DFT results

Within WC, monoclinic BaPbN2C2S2Cl2 (Pm, no. 6) (uniaxial [010] strain of -0.8%) (remark: doubtful) is found to have a direction-averaged hole mass mh (harmonic mean) of 0.920 m_e.
Within WC, orthorhombic sodium germanate (Na2GeO3) (Cmc2_1, no. 36) (+3% biaxial strain in (001), no Poisson relaxation) is found to have a direction-averaged hole mass mh (harmonic mean) of 3.247 m_e.
Within LDA, K2PdC2 (P-3m1) (remark: doubtful) is found to have a direction-averaged hole mass mh (harmonic mean) of 0.742 m_e.
tetragonal ScInN2 (P4/mmm, no. 123) was studied in PBE (remark: doubtful), where its direction-averaged hole mass mh (harmonic mean) equals 0.510 m_e.
orthorhombic CdZnSSe (Pmm2, no. 25) ((001) biaxial strain, ε = +1.6%) was studied in LDA, where its direction-averaged hole mass mh (harmonic mean) equals 0.183 m_e.
Within optB88-vdW, tetragonal Ba2SnTiO6 (P4/mmm, no. 123) (sheared by +3% between the [100] and [001] axes) is found to have a direction-averaged hole mass mh (harmonic mean) of 1.139 m_e.
Within PBEsol, tetragonal BaAl2SnO6 (I-42m, no. 121) is found to have a direction-averaged hole mass mh (harmonic mean) of 0.947 m_e.
Within r2SCAN, tetragonal Sc5In2N7 (I4/mmm, no. 139) ((110) biaxial strain, ε = -1%) (remark: doubtful) is found to have a direction-averaged hole mass mh (harmonic mean) of 0.401 m_e.
trigonal GaAlAs2 (P3m1, no. 156) was studied in r2SCAN+D3(BJ), where its direction-averaged hole mass mh (harmonic mean) equals 0.195 m_e.
Within PBE, wurtzite CuCl (P63mc) is found to have a direction-averaged hole mass mh (harmonic mean) of 0.908 m_e. Experiment gives CuCl (F-43m) a hole mass of 2 m_e (from emission band temperature shift, exciton-electron collision emission).
zinc-blende AlAs (F-43m) (+0.8% biaxial strain in the (110) plane) was studied in GLLB-SC, where its direction-averaged hole mass mh (harmonic mean) equals 0.283 m_e.
Within LAK, K2CdSiSe4 (I-4) (remark: doubtful) is found to have a direction-averaged hole mass mh (harmonic mean) of 1.991 m_e.